Computed values

Crystal	Symmetry	System	Method	ΔE_sub [eV]
ZrTiPd	P4/nmm	tungsten-for-zirconium substitution, 1 in 8	r²SCAN	1.26